{"formula": "ZrSiN2O", "sg": "Cc, monoclinic", "xc": "HSE06@PBE", "computed smallest direct gap [eV]": 4.897}
{"formula": "ordered RuGe0.25Si0.75", "sg": "R3, rhombohedral", "case": "+1.5% uniaxial strain along [0001], other dimensions held", "xc": "DFT-PBE", "computed smallest direct gap [eV]": 0.258}